clean, symmetrically dimerized (2×1) diamond(100) surface, C atom (bonded to O and 2 C, and to C of the surface; one of 2 alike) of intact adsorbed acetylacetone (enol), 0.99 nm⁻² coverage
functional: PBEsol ΔSCF on r2SCAN+rVV10 geometries
remark: at best metastable, as a reacted form is lower
E_B(C 1s) (adsorbate-free surface E_vac = 0, calibrated to one experimental line): 291.89 eV
XPS chemical shift of C 1s from the substrate component: 0.83 eV

Ni atom dissolved interstitially in amorphous SiBCN with 8% H content, charge state q = 0, lowest-energy site per supercell, averaged over supercells
functional: PBEsol on r2SCAN geometries
remark: not checked against measurements; the glass is a bond-switching model; the guest binds to a flaw of the glass in some cells; the glass settled further in some cells
incorporation energy with respect to bulk Ni: 0.25 eV
E_sol (ref. free Ni atom): -5.21 eV

gas-phase protolysis TiCpCl3 + CH3OH → Ti(CH3O)Cl3 + CpH
functional: transition-state theory with Eckart tunneling on r2SCAN-D4//ωB97X-D3(BJ)
remark: the same calculation in ωB97M-V missed its lab check on rates; part of the path wasn't followed, so the barrier may be higher
base-10 logarithm of the limiting high-pressure rate constant k_∞ in cm³ molecule⁻¹ s⁻¹ at 100 °C: -25.3
base-10 logarithm of the limiting high-pressure rate constant k_∞ in cm³ molecule⁻¹ s⁻¹ at 200 °C: -23.2
base-10 logarithm of the limiting high-pressure rate constant k_∞ in cm³ molecule⁻¹ s⁻¹ at 300 °C: -21.8
base-10 logarithm of the limiting high-pressure rate constant k_∞ in cm³ molecule⁻¹ s⁻¹ at 400 °C: -20.8

Al/Ta co-doped orthorhombic Pbcn Hf0.5Zr0.5O2 with 6.25% Al and 6.25% Ta on the cation sites, 0% biaxial strain relative to the polar phase's (001) plane, lowest-energy orientation for this phase, one Hf14Zr14Al2Ta2O64 SQS cell
functional: HSE06 on r2SCAN+rVV10 geometries
remark: not checked against measurements
HOMO energy relative to the polar Pca2_1 film, anion-aligned: -0.24 eV
ΔE_CBM vs polar Pca21 film (anion alignment): -0.02 eV

zinc-blende GaP [F-43m], Sn on P's site, in its lowest form at each charge
functional: hybrid DFT (HSE06)
remark: the spin is unsure; not checked against measurements
(0/+1) charge transition level above the VBM: 0.20 eV
pressure coefficient of the energy separation from the VBM up to the (+1/0) level: -7 meV/GPa
d(E_C − E_T)/dp, +1/0 level: -13 meV/GPa
experiment: GaP (F-43m): defect level below the conduction band 0.072 eV (for Sn, donor)

wurtzite ZnO(0001) with a bridging hydroxyl coverage of 5.6 OH/nm², reaction OH* + MeOH → OMe* + H2O (surface group's replacement), lateral cell area of 1.08 nm²
functional: r2SCAN+rVV10
remark: the polar slab has an unscreened field; the product isn't quite the equation's
zero-point correction to ΔE_rxn, from the separated reactants to the separated products: -0.08 eV

rock-salt magnesium oxide, point defect Hg_{Mg}, charge -1, spin 1/2, about Oh symmetry, nucleus: Mg with 6 O at 2.08 to 2.10 Å, 5.95 Å from the atom with the most spin, mean of 12 alike
functional: r2SCAN on HSE06 geometries
²⁵Mg quadrupolar coupling constant C_Q: -0.82 MHz
net spin within the atom's Voronoi cell: 0.001 electrons

gaseous Sn(OEt)4⁺, doublet, rearranged, cation of: tetraethoxotin
functional: ωB97X-D3(BJ)
closest Sn-O distance: 1.901 Å

a single Rh adatom on Ag(111)
functional: r2SCAN+rVV10
nearest-neighbour distance to Ag at the saddle point for the most facile hop: 2.59 Å
adatom height at the transition state of the easiest hop, relative to the clean surface's outermost atom: 1.94 Å
Bader charge at the saddle point of the lowest-barrier hop: -0.05 e
magnitude of the Hirshfeld atomic spin population N↑ − N↓ of the adatom at the easiest hop's saddle point: 1.31 μ_B

initially bare Mo(100), then modified (added F: 20.2 per nm²), recoil ejection of F from the surface, kick along the outward normal to the F atom, which has 1 F-Mo bond to the surface and is outermost, 0.79 nm² cell at 0 K, one trajectory after a recoil of 6.081 eV
functional: r2SCAN molecular dynamics
rise in potential energy 7.1 fs into the simulation: 1.18 eV
rise in potential energy 15.41 fs into the simulation: 2.66 eV
rise in potential energy 25.5 fs into the simulation: 3.59 eV
rise in potential energy 37.41 fs into the simulation: 4.11 eV
rise in potential energy 50.8 fs into the simulation: 4.28 eV

antipolar orthorhombic (Pbca) Hf0.5Zr0.5O2 doped with 12.5 cat.% Ce, -2% biaxial strain relative to the polar phase's (111) plane, lowest-energy orientation for this phase, one Hf14Zr14Ce4O64 SQS cell
functional: r2SCAN+rVV10
remark: not checked against measurements
minimum pseudocubic lattice parameter: 5.046 Å
b_pc (a_pc ≤ b_pc ≤ c_pc): 5.094 Å
longest pseudocubic lattice constant: 5.235 Å

homogeneous gas reaction in which Ga(C2H5)(CH3)2 and Al(CH3)3 swap ligands to yield Ga(CH3)3 and Al(C2H5)(CH3)2
functional: ωB97X-D3(BJ)
reaction entropy ΔS_r (298 K, 1 bar): -0.7 J/(mol K)
change in zero-point energy on reaction: 0.6 kJ/mol

a single In adatom on Ni(100)
functional: transition-state theory on r2SCAN+rVV10 with RPBE's prefactor
remark: this method missed its lab check on barriers
hop frequency per pathway in the easiest direction at 25 °C: 6.9e+06 s⁻¹
hop frequency per pathway in the easiest direction at 100 °C: 8.5e+07 s⁻¹
hop frequency per pathway in the easiest direction at 250 °C: 1.5e+09 s⁻¹
hop frequency per pathway in the easiest direction at 400 °C: 7.4e+09 s⁻¹

a-InGaZnO4 obtained at a quenching rate of 3 K ps⁻¹, O atom (of a hydroxyl; neighbours Zn at 2.10 Å (which has 4 O), In at 2.17 Å (5 O), In at 2.65 Å (6 O); H at 0.974 Å; 0.97 Å from the defect) at interstitial H (charge +1; as a hydroxyl; nearest metals Ga at 2.4 Å, Zn at 2.5 Å, In at 2.6 Å, In at 3.1 Å and Zn at 3.1 Å)
functional: LAK on r2SCAN geometries
remark: such values missed their lab check; a learned potential made the glass
electric quadrupole coupling constant C_Q of the O-17 nucleus: -5.97 MHz
asymmetry parameter η of the electric field gradient tensor: 0.35

H-terminated AlN(0001)-(2×2) with N adatoms, reaction CH3(g) + H* → CH4(g) (abstraction by a radical) at a surface N adatom, lateral cell area of 1.00 nm²
functional: transition-state theory on rev-vdW-DF2//r2SCAN+rVV10
remark: r2SCAN+rVV10 missed its lab check on barriers; a higher saddle may lie on the way; the barrier may be largely the molecule's release from another site
common logarithm of the barrier-crossing frequency per free site, in s⁻¹, from the gas at 1 Torr and 1100 °C: 3.0
common logarithm of the barrier-crossing frequency per free site, in s⁻¹, from the gas at 1 Torr and 1350 °C: 3.3
common logarithm of the barrier-crossing frequency per free site, in s⁻¹, from the gas at 1 Torr and 1600 °C: 3.5

LaF3 surface with (0001) orientation, ligand transfer F* + BCl3 → Cl* + BFCl2, which hands Cl to a top La atom (originally bonded to 9 F; already with 2 Cl in place of as many F), A = 1.33 nm² per surface cell
functional: ωB97M-V//r2SCAN+rVV10
remark: r2SCAN+rVV10 missed its lab check on barriers; a more strongly bound state lies off this path; other bonds change too; the saddle may be that of another motion
overall barrier including desorption (largest rise from any state to a later one): 0.53 eV

the reaction H2O* → OH* + H* on Si-terminated MnP-type RhSi(011) (axes b < a < c) precovered with 12.6 Si per nm², 1.58 nm² cell
functional: harmonic transition-state theory on RPBE//rev-vdW-DF2
remark: the surface itself rearranges; the layer rearranges into a higher form than its reference, and a lower one may exist; the search may have missed a lower arrangement of the layer
log10 of the rate constant of the forward reaction in s⁻¹ at 200 °C: 11.9
log10 of the rate constant of the forward reaction in s⁻¹ at 300 °C: 12.1
log10 of the rate constant of the forward reaction in s⁻¹ at 400 °C: 12.2
log10 of the site-normalized backward rate constant in s⁻¹ at unit coverages, 300 °C: 2.1
common logarithm of the reaction probability per molecule striking the surface from the gas at 300 °C: -4.6

ruthenium monosilicide [#221], Sn diffusion via vacancies, begun from Sn on an Ru site and an Ru vacancy, lowest pair configuration with Sn relocated to an Si site
functional: DFT (r2SCAN)
remark: this method missed its lab check; may not be converged with the cell's size; an upper bound
extrinsic diffusion activation energy (fixed vacancy concentration): 2.75 eV

MoF6 + Si2Cl6 → Mo(SiCl3)F5 + SiCl3F (silylation, gas phase)
functional: ωB97M-V//ωB97X-D3(BJ)
remark: not checked against measurements
ΔH_r(T = 298 K): -67.7 kJ/mol
Gibbs free energy of reaction at 100 °C and 1 bar: -76.1 kJ/mol
Gibbs free energy of reaction at 200 °C and 1 bar: -78.6 kJ/mol
Gibbs free energy of reaction at 300 °C and 1 bar: -81.2 kJ/mol
Gibbs free energy of reaction at 400 °C and 1 bar: -83.8 kJ/mol

the aqueous equilibrium [Ru(C2H7NO)(H2O)4]²⁺ + C2H7NO ⇌ [Ru(C2H7NO)2(H2O)2]²⁺ + 2 H2O, ligand, in any protonation state: ethanolamine
functional: r2SCAN-D4/SMD//B3LYP-D4 with no outer waters
remark: the same calculation in ωB97M-V/SMD missed its lab check; the method's mean absolute error on like measurements is 10.1 log units
decadic logarithm of the complexation constant at 25 °C: 12.5

corundum (alumina), point defect Ca_{Al}, charge +1, spin 1, about C1 symmetry, nucleus: O with 3 Al at 1.87 to 1.96 Å, 1 O at 2.13 Å and 1 Ca at 2.16 Å, 2.13 Å from the atom with the most spin
functional: hybrid DFT (HSE06)
¹⁷O HFC principal value A_ii (lowest in magnitude): 5.57 MHz
intermediate-magnitude principal value of the ¹⁷O hyperfine tensor: 5.75 MHz
largest-magnitude principal value of the ¹⁷O hyperfine tensor: -111 MHz
core contribution to the ¹⁷O Fermi contact term: 32.5 MHz

monoclinic zirconia, O_{i}-Ge_{Zr} complex, charge +1, spin 1/2, about C1 symmetry, nucleus: O with 1 O at 1.32 Å and 2 Zr at 2.21 to 2.84 Å, part of the defect and with the most spin
functional: DD-PBE0 on HSE06 geometries
remark: the sign means little, as η is near 1
¹⁷O nuclear quadrupole coupling e²Qq/h: -14.4 MHz

amorphous mixed oxide of indium, gallium and zinc in the atomic proportions 1:2:1, Zn atom (with a share of the trapped electrons; neighbours O at 1.94, 1.97 and 2.00 Å; nearest metal Ga at 2.51 Å; 1.54 Å from the defect) at an O vacancy (charge 0; the missing O was bonded to 2 In and 1 Ga; nearest metals Zn at 1.5 Å, Ga at 1.8 Å, In at 2.2 Å, In at 2.4 Å and In at 3.7 Å)
functional: HSE06 ΔSCF on r2SCAN geometries
remark: not checked against measurements; a learned potential made the glass
Zn 2p core-level binding energy shift relative to the Zn average in the defect-free film: 0.26 eV

W(CH3)Br4* dissociation into WBr4* and CH3* on W(110)
functional: RPBE//rev-vdW-DF2
remark: this method puts whole depositions too far uphill
ΔE of reaction with adsorbates at infinite separation: -0.71 eV

Si(100)-(2×1), with one H on each dimer atom, reaction Si-H* + Si(NMe2)4 → Si-Si(NMe2)3* + HNMe2 (ligand exchange on a hydrogen-ended surface), 1.18 nm² cell
functional: r2SCAN+rVV10
remark: its k-points omit Γ, so the gap may be too wide
computed initial band gap E_g of the thin slab with its surface states: 1.69 eV
computed electronic gap of the thin slab model with its surface states following the reaction and release of any volatile product: 1.69 eV

initially bare cubic TaN(100), after adsorbing 15.6 H per nm², 0.77 nm² cell
functional: r2SCAN+rVV10
remark: a rebuilt layer, which a real surface needn't reach; r2SCAN+rVV10's magnetism here may be an artefact; the slab may be too thin; the starting surface has a lower form
Bader charge state (average net charge) of newly added H attached to 2 Ta: -0.48 e
mean H-Ta bond distance for added H coordinated to 2 Ta: 1.936 Å

aqueous dissociation ([Bi(C4H5O6)(H2O)7]^2+ = [Bi(C4H4O6)(H2O)5]^+ + 2 H2O + H^+), ligand, in any protonation state: L-tartrate
functional: PBE0-D3(BJ)/SMD//B3LYP-D4 with no outer waters and a literature proton hydration energy
remark: the same calculation in ωB97M-V/SMD missed its lab check; the method's mean absolute error on like measurements is 4.1 log units
dissociation constant (pKa, 25 °C): -3.3

monoclinic gallium oxide, Ti_{Ga}-Ca_{Ga} complex, global-minimum configuration found for each charge state
functional: DFT (r2SCAN)
remark: not checked against measurements
relaxation volume in charge state 0: 13.4 Å³
biaxial strain coefficient of the formation energy, (001) plane, tensile strain positive, charge state q = 0: -241 meV/%
strain derivative of the defect formation energy under uniaxial tension along [100], charge state 0: -53 meV/%

MoP [P-6m2], N trapped at a vacancy of P, N next to 6 Mo, including the vacancy's formation, N taken from N2 gas, removed P referred to the pure element
functional: r2SCAN+rVV10 on rescaled r2SCAN geometries
remark: not checked against measurements
solution energy without ZPE correction: 2.05 eV
impurity solution energy after r2SCAN zero-point correction: 2.03 eV

H loss from cyclo[CH2CH2CH2CH2CH2CH]* to the surface, giving cyclo[CH2CH2CH2CH2CHCH]* + H*, on Si/Ti-terminated Ti5Si3(0001)
functional: RPBE//rev-vdW-DF2
remark: not checked against measurements; the program warned about an electronic state
ΔE of reaction with adsorbates at infinite separation: -0.39 eV

amorphous InGaO_x (In/Ga = 1/2), Ga atom (with a share of the trapped electrons; neighbours O at 1.89, 1.91 and 2.04 Å; nearest metal In at 2.59 Å; 2.1 Å from the defect) at an O vacancy (charge 0; the missing O was bonded to 3 In and 1 Ga; nearest metals In at 1.7 Å, Ga at 2.1 Å, In at 2.3 Å, In at 2.4 Å and Ga at 3.0 Å)
functional: HSE06 ΔSCF on r2SCAN geometries
remark: not checked against measurements; a learned potential made the glass
Ga 2p core-level binding energy shift relative to the Ga average in the defect-free film: -0.23 eV

hydroxylated α-cristobalite SiO2(101) (4.9 OH/nm², single silanols), etch step (*CH2)SiF3 + HF(g) + NH3(g) → *CH3 + NH3(g) + SiF4(g) (HF breaking the last Si-C back bond, with NH3 as the proton's relay), 1.63 nm² slab model
functional: r2SCAN+rVV10
product C-H bond length (new bond): 1.09 Å